Formula, Space group, Functional, N(E_F) [per eV per atom]
hexagonal Nb2GaN, No. 194, r²SCAN, 0.28
monoclinic Y2MgCo2, No. 15, r²SCAN, 0.38
Y2Zn3Ga2, C2/m, r²SCAN, 0.38
SmB2C2, P4/mbm, r²SCAN, 0.18